When a (10-10)-oriented surface of Pt<sub>2</sub>Al<sub>3</sub> (#164) (slab thickness = 3.6 Å) is calculated with vdW-DF-cx (remark: doubtful: it includes the strain energy of another functional's geometry), the γ<sub>surf</sub> is 2.29 J m-2.

We ran SevenNet-0 (machine-learned potential) on ZrSnSiGeO8 (Pmmm) and found that its formation energy per atom is -2.16 eV atom⁻¹.

When Li<sub>3</sub>Al<sub>2</sub>GaO<sub>6</sub> (#12) is calculated with MACE-MPA-0 (machine-learned potential), the formation energy per atom is -2.40 eV atom⁻¹.

We ran optB88-vdW on a freestanding sheet of Ti<sub>5</sub>AlI<sub>2</sub> (#139) (2L) and found that its average DOS within approximately ±0.2 eV of the Fermi level is 1.029 states/eV per atom.

We ran PBE+D3(BJ) on MgSiO<sub>3</sub> (#12) (remark: doubtful: it includes the strain energy of another functional's geometry) and found that its formation energy per atom is -2.70 eV atom⁻¹. Experiment gives MgSiO3 (enstatite, Pbca) a formation enthalpy of -1548.9 kJ/mol, or -3.2107 eV/atom (298 K).

We ran GGA-PBEsol on a silicon atom occupying a nitrogen lattice site (Si_N) in InGaAl₂N₄ (P4̄2m, #111) (1-in-16 replacement) and found that its net magnetic moment of the simulation cell (spin only) is 1 μB and its largest single-site spin moment (m<sub>max</sub>) is 0.150 μB.

We ran GGA-PBE on Sb<sub>Si</sub> in SrAlSi (#187) (1 of 8 replaced) and found that its substitution energy is 0.16 eV.

We ran GGA-PBEsol on Br<sub>i</sub>[0] in CsGeBr<sub>2</sub>I (#6) (calculated in a cell of 30 atoms) and found that its calculated maximum gap around the Fermi energy is 0.791 eV and its calculated HOMO-LUMO energy gap ΔE<sub>HL</sub> is 0.000 eV.

We ran r²SCAN on a (100)-oriented surface of Sn<sub>3</sub>Se<sub>2</sub>Te (#71) (slab thickness = 8.7 Å) and found that its average nearest-neighbor distance is 2.814 Å, its geometric slab thickness excluding atomic radii is 6.821 Å and its separation of the closest pair of atoms is 2.768 Å.

When a (010)-oriented surface of TaNbAsP (#44) (slab thickness = 6.8 Å) is calculated with MACE-MPA-0 (machine-learned potential), the γ<sub>surf</sub> is 2.10 J m-2.

We ran MACE-MPA-0 (machine-learned potential) on Zn<sub>La</sub>[0] in ZnLa<sub>2</sub>TiO<sub>6</sub> (#148) (supercell size: 30 atoms, reference: pure elements) and found that its defect formation energy is 6.72 eV.

When Sr<sub>Y</sub> (site 3 of 5) in LaY<sub>5</sub>O<sub>9</sub> (#8) (10% Sr substitution) is calculated with GGA-PBE, the lattice constant a is 14.17 Å, the unit-cell parameter b is 3.583 Å, the cell parameter along the c axis is 8.836 Å, the mean distance between the dopant and its 7 nearest neighbours is 2.560 Å and the relative variation of the volume per atom is 2.194 %.

We ran HSE06@PBE on a (100)-cut slab of ZrO<sub>2</sub> (approximately 8 Å thick) and found that its CBM depth below vacuum is 3.04 eV.

We ran r²SCAN on a (010)-oriented surface of SnGeSeTe (#160) (slab thickness = 8.4 Å) and found that its E<sub>vac</sub> − E<sub>VBM</sub> is 4.76 eV.

We ran GGA-PBE on the (100) surface of TiNiGeSi (Pmn21) (7.7 Å film) and found that its γ<sub>surf</sub> is 1.15 J m-2.

We ran HSE06@PBE on a (100)-oriented surface of GeSiO<sub>4</sub> (#113) (slab thickness = 4.4 Å) and found that its calculated band gap is 5.66 eV.

We ran WC on a (001)-oriented surface of rock-salt PbSe (slab thickness = 12.2 Å) (remark: doubtful: it includes the strain energy of another functional's geometry) and found that its γ<sub>surf</sub> is 0.23 J m-2.

We ran PBE+D3(BJ) on a sheet of In3GaTe4 (Pm) (3 layers) and found that its direction-averaged hole mass m<sub>h</sub> (harmonic mean) is 0.859 m_0.

When a (111)-oriented surface of L12 PtNi<sub>3</sub> (#221) (slab thickness = 10.6 Å) is calculated with LDA (remark: doubtful), the average DOS within approximately ±0.2 eV of the Fermi level is 1.901 states/eV per atom.

When SeS (P4/mmm) is calculated with PW91, the average DOS within approximately ±0.2 eV of the Fermi level is 0.480 states/eV per atom and the average band velocity magnitude at E<sub>F</sub> is 14.46 10⁵ m/s.

When a (110)-oriented surface of TiN (slab thickness = 17.8 Å) is calculated with GGA-PBEsol, the average DOS within approximately ±0.2 eV of the Fermi level is 0.420 states/eV per atom.

We ran PET-OMat-S (machine-learned potential) on B20 MnGe and found that its mean atomic volume is 13.7 Å³ per atom.

When V<sub>Cu</sub>[0] in Al<sub>2</sub>Cu (#164) (Al-rich limit, 27-atom supercell) is calculated with MACE-MPA-0 (machine-learned potential), the defect formation energy is 0.50 eV.

When V<sub>P</sub>[0] in α-Sr<sub>3</sub>P<sub>2</sub>O<sub>8</sub> (calculated in a cell of 52 atoms) is calculated with GGA-PBEsol (remark: doubtful), the calculated maximum gap around the Fermi energy is 1.485 eV.

When Fe substituting for Mn in InMnH3 (R3m) (25% Fe) is calculated with GGA-PBEsol, the average DOS within approximately ±0.4 eV of the Fermi level is 0.382 states/eV per atom, the spin polarization ratio near the Fermi energy is -24.73 %, the net magnetic moment of the simulation cell (spin only) is 3.074 μB and the largest single-site spin moment (m<sub>max</sub>) is 0.977 μB.

We ran AM05 on YScAl<sub>2</sub>O<sub>6</sub> (#146) and found that its m<sub>e</sub>* is 0.67 m_0.

We ran PBE0@PBE on a freestanding sheet of In<sub>6</sub>Se<sub>5</sub>S (#8) (number of layers: 1) (remark: doubtful) and found that its E<sub>vac</sub> − E<sub>VBM</sub> is 6.84 eV.

We ran GGA-PBEsol on In<sub>i</sub>[0] in ScInNb<sub>2</sub>O<sub>8</sub> (#3) (supercell size: 24 atoms, reference: pure elements) and found that its defect formation energy is 5.04 eV.

We ran GGA-PBEsol on a (111)-oriented surface of Ni (slab thickness = 6.0 Å) and found that its γ<sub>surf</sub> is 2.31 J m-2. Experimentally, Ni (Fm-3m) has a mean surface energy of 2.28 J/m² (solid-vapor surface).

When a sheet of BiSbSeTe2 (Pm) (2 layers) is calculated with LDA (remark: doubtful), the E<sub>vac</sub> − E<sub>VBM</sub> is 5.70 eV.

When Br<sub>Te</sub> (site 5 of 7) in GeBi<sub>2</sub>Sb<sub>2</sub>Te<sub>7</sub> (#156) (1 of 21 replaced) is calculated with r2SCAN+rVV10 (remark: doubtful: it includes the strain energy of another functional's geometry), the substitution energy is -0.31 eV.

We ran r2SCAN+rVV10 on a (100)-oriented surface of Pd<sub>2</sub>SnGe (#31) (slab thickness = 5.4 Å) and found that its work function Φ is 4.42 eV.